DFT results

According to DFT-PBE, Ta<sub>2</sub>LiNaO<sub>6</sub> (R3, #146) has an elastic Debye temperature of 467.0 K.
According to DFT-PBE, LuSi2NbO8 (I-4m2) has an elastic Debye temperature of 610.6 K.
At the DFT-PBEsol level, WZrC<sub>2</sub> (P4/mmm, #123) (in the unit cell of ZrTaC<sub>2</sub>) shows an elastic Debye temperature of 604.1 K.
At the DFT (r2SCAN) level, AlB2-type molybdenum diboride shows an elastic Debye temperature of 767.0 K. When MoB2 (phase not stated) is measured, the Debye temperature is 534 K (calorimetric, low temperature, acoustic modes only convention, low-temperature heat capacity).